Computed values

one-shot HSE06 on r2SCAN+rVV10 orbitals and geometries run on free-standing (001) slab of monoclinic (P21/c) ZrO2 with 2 cation layers, with 2 H2O taken up on each face per 27 Å² cell (remark: not checked against measurements; sensitive to the arrangement of H; the k-mesh can miss a band edge) finished: electron affinity (from the bulk band edge, mean of both faces) = 1.80 eV
one-shot HSE06 on r2SCAN+rVV10 orbitals and geometries run on free-standing (010) slab of monoclinic (P21/c) Hf0.5Zr0.5O2 with 6 cation layers, Hf and Zr in alternate planes, with 2 × (O replaced by NH) on each face per 27 Å² cell (remark: not checked against measurements; sensitive to the arrangement of H; the k-mesh can miss a band edge) finished: electron affinity (from the bulk band edge, mean of both faces) = 1.12 eV
HSE06 on r2SCAN+rVV10 geometries run on free-standing (100) slab of monoclinic (P21/c) HfO2 with 6 cation layers, with 2 HF taken up on each face per 27 Å² cell (remark: not checked against measurements; sensitive to the arrangement of H; the k-mesh can miss a band edge) finished: electron affinity (from the bulk band edge, mean of both faces) = 3.13 eV